PBEsol gives cubic SnFe2Zr (Fm-3m) a ρ of 9.136 g/cc, a mean NN distance of 2.668 Å, a cell length a of 6.161 Å and an average nearest-neighbor distance at the 8-coordinate Fe site of 2.668 Å. r2SCAN predicts that tetragonal Ga2NbV2 (P4/mbm) has a ρ of 7.456 g/cc, a mean NN distance of 2.505 Å, a cell length a of 6.781 Å, a c of 3.238 Å and an average nearest-neighbor distance at the 6-coordinate V site of 2.585 Å. PBEsol gives trigonal Ni5Ir4Ru (P3m1) a ρ of 15.50 g/cc, a mean NN distance of 2.518 Å, a cell length a of 2.655 Å, a c of 20.42 Å and an average nearest-neighbor distance at the 12-coordinate Ir site of 2.650 Å. r2SCAN predicts that Ta2W3 (I4/mmm) has a ρ of 18.27 g/cc, a mean NN distance of 2.759 Å, a cell length a of 3.209 Å, a c of 16.12 Å and an average distance from the W site to its first coordination shell of 2.921 Å. r2SCAN gives In2SnS (Pmn21) a ρ of 5.081 g/cc, a mean NN distance of 2.668 Å, a cell length a of 4.649 Å, a cell length b of 8.866 Å, a c of 6.033 Å and an average nearest-neighbor distance at the 4-coordinate S site of 2.684 Å. r2SCAN gives orthorhombic PbMoV2 (Ama2) a ρ of 10.45 g/cc, a mean NN distance of 2.583 Å, a cell length a of 5.033 Å, a cell length b of 7.072 Å, a c of 7.234 Å and an average nearest-neighbor distance at the 12-coordinate Pb site of 2.828 Å. r2SCAN gives Ti4InCN2 (P-6m2) a ρ of 5.910 g/cc, a mean NN distance of 2.225 Å, a cell length a of 3.034 Å, a c of 12.21 Å and an average nearest-neighbor distance at the 12-coordinate In site of 3.004 Å. r2SCAN predicts that tetragonal RhSr2H5 (I4mm) has a ρ of 4.264 g/cc, a mean NN distance of 1.939 Å, a cell length a of 5.334 Å, a c of 7.752 Å and an average nearest-neighbor distance at the 5-coordinate Rh site of 1.700 Å. When RhSr2H5 (fluorite-type metal lattice, Fm-3m) is measured, the density is 4.2 g/cm³. HSE06 gives orthorhombic SnAg2ZnS4 (I222) a ρ of 4.585 g/cc, a mean NN distance of 2.397 Å, a cell length a of 6.399 Å, a cell length b of 6.731 Å, a c of 8.882 Å and an average nearest-neighbor distance at the 4-coordinate Zn site of 2.390 Å. In experiments on SnAg2ZnS4 (pirquitasite, I-4), the density is 4.822 g/cm³ (X-ray density, natural mineral). PBEsol predicts that FeRh6Pd (Pmm2) (remark: not the ground state) has a ρ of 12.00 g/cc, a mean NN distance of 2.648 Å, a cell length a of 2.682 Å, a cell length b of 8.657 Å, a c of 4.646 Å and an average nearest-neighbor distance at the 12-coordinate Rh site of 2.673 Å. r2SCAN predicts that cubic PdRuCr6 (Pm-3) has a ρ of 8.801 g/cc, a cell length a of 4.611 Å and an average nearest-neighbor distance at the 14-coordinate Cr site of 2.681 Å. PBEsol predicts that monoclinic MnZnY2O6 (C2/m) (spins alternating (001) planes) has a ρ of 5.997 g/cc and a mean NN distance of 1.964 Å. r2SCAN gives monoclinic Ag2Sc3Si4 (C2/m) a ρ of 4.850 g/cc, a mean NN distance of 2.534 Å, a cell length a of 10.51 Å, a cell length b of 4.045 Å, a c of 7.930 Å and an angle β between the conventional lattice vectors a and c of 109.9 °. r2SCAN predicts that Sc3RuCoAl3Ga (Pm) (Pm order with 67% unlike pairs) has a ρ of 4.930 g/cc, a mean NN distance of 2.591 Å, a cell length a of 7.332 Å, a cell length b of 6.410 Å, a c of 7.354 Å and an angle β between the conventional lattice vectors a and c of 119.7 °. r2SCAN predicts that monoclinic In3BNAs3 (Cm) has a ρ of 5.736 g/cc, a mean NN distance of 2.144 Å, a cell length a of 12.84 Å, a cell length b of 3.920 Å, a c of 6.900 Å and an angle β between the conventional lattice vectors a and c of 97.88 °. PBEsol predicts that Mn2IrCo2PdAl2 (Imma) has a ρ of 9.544 g/cc, a mean NN distance of 2.523 Å, a cell length a of 5.962 Å, a cell length b of 11.65 Å and a c of 5.814 Å.